Calculated properties

cubic perovskite O$_{3}$SiSr, -1.5% biaxial strain in the (001) plane, other dimensions held
functional: DFT (PBEsol)
ΔE vs. the undeformed cell: 7.747 meV per atom
mean in-plane normal stress in the tension-positive convention: -8.255 GPa

AlAs$_{3}$Ga$_{3}$P (space group Pmm2), -3% uniaxial strain along [100]
functional: GFN1-xTB (tight binding)
ΔE vs. the undeformed cell: 5.523 meV per atom
tension-positive uniaxial stress: -2.695 GPa

In$_{2}$Lu$_{6}$O (space group Fm$\bar{3}$m), -1% biaxial strain in the (001) plane
functional: PET-MAD-S 1.6 (machine-learned potential)
ΔE vs. the undeformed cell: 0.843 meV per atom
mean in-plane normal stress in the tension-positive convention: -0.661 GPa

Cu$_{5}$Ni$_{3}$ (space group P4mm), +2% uniaxial strain along [110]
functional: PET-OMat-S (machine-learned potential)
ΔE vs. the undeformed cell: 2.238 meV per atom
tension-positive uniaxial stress: 2.997 GPa